{"formula": "K2NiF4-type ZrBa2O4", "case": "Bi_Ba center, substitution level 1/10", "xc": "DFT (PBEsol)", "remark": "doubtful: the result may have an error that comes from the set-up or the analysis", "⟨dNN⟩ (dopant site, 9-fold coordination) [Å]": 2.969}
{"formula": "SnWS2Te2", "sg": "Cm, no. 8", "case": "As_Te center (9-fold site), substitution level 1/12", "xc": "r²SCAN+rVV10", "⟨dNN⟩ (dopant site, 9-fold coordination) [Å]": 3.124}
{"formula": "KP2BiSe6", "sg": "P2_1, no. 4", "case": "Ge_Bi center, substitution level 1/4", "xc": "hybrid DFT (HSE06)", "remark": "doubtful: the result may have an error that comes from the set-up or the analysis", "⟨dNN⟩ (dopant site, 9-fold coordination) [Å]": 3.169}
{"formula": "FeLa2NaO6", "sg": "R-3, no. 148", "case": "Zr_La center, substitution level 1/6", "xc": "DFT (r2SCAN)", "remark": "doubtful: the result may have an error that comes from the set-up or the analysis", "⟨dNN⟩ (dopant site, 9-fold coordination) [Å]": 2.481}